- hafnium zirconate (C2/m): r²SCAN (remark: doubtful) hole effective mass mh* harmonically averaged over directions 5.316 m_e
- O8Si3Ti (P3m1): optB88-vdW hole effective mass mh* harmonically averaged over directions 1.451 m_e
- GeTiO3 (R-3), -3% biaxial strain in the (0001) plane, other dimensions held: MS2 hole effective mass mh* harmonically averaged over directions 0.549 m_e
- AlGaIn2O6 (P-6m2): PBE+D3 hole effective mass mh* harmonically averaged over directions 1.802 m_e